Calculated properties

orthorhombic CoCd2 (Fddd, orthorhombic) by GGA-PBEsol → average DOS within approximately ±0.4 eV of the Fermi level 0.722 states/eV per atom, spin polarisation near the Fermi level -44.01 %, maximum local spin moment 1.174 μB
monoclinic AgTe2O5 (C2/c, monoclinic), -1.6% isotropic strain within the (001) plane by rev-vdW-DF2 → average DOS within approximately ±0.4 eV of the Fermi level 0.244 states/eV per atom, strain energy 2.952 meV atom⁻¹, direction-averaged in-plane stress σip (positive for tension) -1.869 GPa
monoclinic MnFe5CoGe (P2/m, monoclinic), +1% isotropic strain within the (100) plane by HISS → average DOS within approximately ±0.4 eV of the Fermi level 0.251 states/eV per atom, spin polarisation near the Fermi level -26.04 %, maximum local spin moment 3.892 μB
trigonal YTaN2 (P3m1, trigonal), ordered, space group P3m1, 25% unlike pairs by SCAN+rVV10 → average DOS within approximately ±0.4 eV of the Fermi level 0.239 states/eV per atom